| Crystal | Symmetry | Case | Theory | Electronic DOS in a window of about ±0.4 eV centered on the Fermi energy [states/eV per atom] |
|---|---|---|---|---|
| PtSeTe | #164 | neutral Te-on-Pt antisite (next to 3 Se and 3 Te), 36-atom cell | HSE06+D3(BJ) | 0.260 |
| TiV3C2P2 | #156 | S substituting for P (next to 3 Ti and 3 V), 1 in 8 | HSE06 | 0.290 |
| Ti4ZnN2 | Cmcm | neutral O interstitial, 42-atom cell | PBEsol | 0.457 |
| ordered Ta0.125Nb0.875As0.125P0.875 | #3 | neutral Nb vacancy (site 3 of 5), 32-atom cell | r²SCAN-L | 0.426 |
| La2PtAl | R3m | Sn substituting for Al, 1 in 8 | PBEsol | 0.689 |
| TaMo2 | #164 | neutral B in an interstitial position, 36-atom cell | HSE06 | 0.425 |
| Al4Ta2C5 | #12 | neutral C vacancy (next to 4 Al), 33-atom cell | HSE06 | 0.105 |
| Ca2Pt3AuGe4 | #115 | - | optB88-vdW | 0.434 |